Computed values

Calculations on SnCSiO6 (P2, #3) with PBE0@PBE yield a theoretical min. direct gap of 5.184 eV.
Calculations on TiTaSi2 (R-3m, #166) with PBEsol yield a N(E) within ~0.2 eV of EF of 0.603 states/eV per atom and an average Fermi velocity of 4.047 10⁵ m/s.